Computed values

[PBEsol] MoRh3Zn2 in P4/mmm, (101) surface, 10.9 Å film: calculated band gap E_g = 0.0 eV
[PBEsol+DMFT] monoclinic AgCr2S4 in #12: maximum PM-phase persistent d-shell moment = 2.782 μB, largest instantaneous d-shell magnetic moment = 3.097 μB